First-principles data

formula & system & method & remark & distance between the antimony solute and its closest copper neighbor [Å] & distance between the antimony solute and its closest ruthenium neighbor [Å] & atoms-in-molecules (AIM) charge of the Sb solute atom [e] & Sb solute Voronoi volume [Å^3] \\
\hline
interfacial Sb at coincident Cu(111)/Ru(0001) & most stable site, one solute atom per 0.72 nm², matched at 13:12 surface cells, rotated by 16.1°, Ru strained by -2.7% and -2.7% & r2SCAN & an idealized interface, with no sites tried inside the Ru & 2.51 & 2.62 & 0.17 & 13.4 \\